{"formula": "Lu2C2O7", "sg": "C2/m", "xc": "SevenNet-l3i5 (machine-learned potential)", "average volume per atom [Å^3/atom]": 10.5}
{"formula": "ordered Cd0.5Zn0.5Te", "sg": "P3m1", "case": "[11-20] axis strained by -3%, remaining dimensions unchanged", "xc": "r2SCAN meta-GGA", "theoretical direct band gap [eV]": 1.110}
{"formula": "rutile SnO2", "sg": "P42/mnm", "case": "biaxially strained by -1.6% in the (001) plane", "experiment": "unstrained SnO2 (P42/mnm): band gap = 3.5 eV (approximate)", "xc": "HSE06@PBE", "theoretical direct band gap [eV]": 3.034}
{"formula": "BaSrTi2O6", "sg": "Fm-3m", "case": "+0.8% uniaxial strain along [001]", "xc": "DFT (PBE)", "ρ_calc [g/cm³]": 5.446, "average nearest-neighbor distance ⟨d_NN⟩ [Å]": 2.157, "shortest bond length from O to its first coordination sphere [Å]": 1.988, "first-shell O bond distance (max.) [Å]": 2.008, "average transverse strain [%]": -0.204}
{"formula": "Al3P2As", "sg": "P3m1", "xc": "r2SCAN meta-GGA", "theoretical direct band gap [eV]": 2.922}
{"formula": "B2 YZn", "sg": "Pm-3m", "xc": "DFT (PBE)", "electronic DOS in a window of about ±0.2 eV centered on the Fermi energy [states/eV per atom]": 1.125, "average band velocity magnitude at E_F [10⁵ m/s]": 3.050}
{"formula": "ordered Sc0.25In0.25Al0.25Ga0.25N", "sg": "Imma", "case": "biaxially strained by -0.8% in the (010) plane", "xc": "DFT (PBEsol)", "remark": "doubtful: the k-points may have missed a band edge, or a crossing of bands", "directional harmonic mean hole mass ⟨1/m_h*⟩⁻¹ [m_0]": 0.635}
{"formula": "Ge2SbGaTe5", "sg": "P3m1", "xc": "vdW-DF-cx", "theoretical energy gap [eV]": 0.00}
{"formula": "BaSrZr2O6", "sg": "P4/mmm", "xc": "DFT (PBE)", "formation enthalpy [eV atom⁻¹]": -3.28}
{"formula": "ordered GaTe0.75Se0.25", "sg": "P-6m2", "xc": "PBE+D3", "remark": "doubtful: it includes the strain energy of another functional's geometry", "E − E(P3m1 ordering) [meV per atom]": -0.092}
{"formula": "ZrSnS2Se2", "sg": "P3m1", "xc": "DFT-LDA", "average volume per atom [Å^3/atom]": 22.7}
{"formula": "TiTaGe2", "sg": "Pmm2", "case": "biaxially strained by -2% in the (100) plane", "xc": "DFT (PBEsol)", "electronic DOS in a window of about ±0.2 eV centered on the Fermi energy [states/eV per atom]": 0.490, "average band velocity magnitude at E_F [10⁵ m/s]": 5.305, "average in-plane stress (tensile positive) [GPa]": -3.242}
{"formula": "NbFeCo3Cu3", "sg": "P-4m2", "case": "-3.6% uniaxial strain along [001]", "xc": "DFT (PBEsol)", "average transverse strain [%]": 1.461}
{"formula": "SnC", "sg": "R3m", "case": "biaxially strained by -1.5% in the (0001) plane", "xc": "DFT (PBE)", "directional harmonic mean hole mass ⟨1/m_h*⟩⁻¹ [m_0]": 0.210, "E_strained − E_unstrained [meV per atom]": 7.323, "average in-plane stress (tensile positive) [GPa]": -4.897}
{"formula": "wurtzite LiI", "case": "biaxially strained by -1.5% in the (0001) plane", "xc": "DFT (PBEsol)", "lattice strain Δd/d_0 of the (0001) planes [%]": 1.521}
{"formula": "Mn2GaSi", "sg": "Pmn21", "case": "spins antiparallel between neighbouring (100) planes", "xc": "DFT (PBE)", "total magnetic moment per atom [μB/atom]": 0.00}